compound & space group & case & method & remark & result \\
\hline
Bi$_{2}$PtCs$_{2}$ & Cmcm & - & r2SCANh & - & computed direct band gap 1.222 eV \\
ordered Ti$_{2}$Mo$_{0.5}$W$_{0.5}$SeTe$_{5}$ & Cm & - & r2SCAN+rVV10 & - & shortest center-to-vertex distance in the Te coordination polyhedron 2.723 Å; largest Te–ligand distance in the first coordination shell 2.802 Å \\
InMn$_{2}$CuS$_{4}$ & I-42m & - & MS-PBEl & - & conduction-band effective mass 0.33 m_e \\
C$_{12}$H$_{12}$Br$_{4}$CuN$_{2}$ & P-1 & (100) biaxial strain, ε = +1.6% & r2SCAN+D3(BJ) & doubtful: a missing or small moment may come from starting with too little spin, or none & near-Fermi-level density of states (DOS, window half-width ≈ 0.4 eV) 0.086 states/eV per atom \\
AlCdCsP$_{2}$ & C2/m & - & SCAN & doubtful: it includes the strain energy of another functional's geometry & E$_{f}$ -0.49 eV/atom \\
InAlN2 & P-3m1 & - & DFT (LDA) & - & hole effective mass m$_{h}$* harmonically averaged over directions 0.943 m_e \\
BiIn & P4/nmm & ε = +2% along [110], all other strain components zero & DFT-r2SCAN & - & mean distance to the closest neighbouring atom 3.098 Å; shortest center-to-vertex distance in the Bi coordination polyhedron 3.098 Å; largest Bi–ligand distance in the first coordination shell 3.098 Å \\
BaSr4La & Amm2 & - & DFT-HSE06 & - & volume 54.1 Å3/atom \\
Fe3Pd3Pt2Ni2 & Pm & +3.6% shear strain between [100] and [010] & SevenNet-l3i5 (machine-learned potential) & - & energy relative to the unstrained structure 2.937 meV per atom; shear component of the stress tensor 1.874 GPa \\
Zr$_{4}$Mg$_{5}$ & I4/mmm & - & r2SCAN+D3(BJ) & - & E$_{f}$ 0.01 eV/atom \\
FeSrBa$_{2}$S$_{6}$ & I4/m & - & PBEsol+DMFT & - & maximum dynamically screened moment of a d shell in the paramagnetic state 3.077 μB; largest equal-time local magnetic moment of any d shell 3.308 μB \\
Ti$_{3}$SSe$_{3}$Te$_{2}$ & P3m1 & - & r2SCAN-L & doubtful: it includes the strain energy of another functional's geometry & E$_{f}$ -1.12 eV/atom \\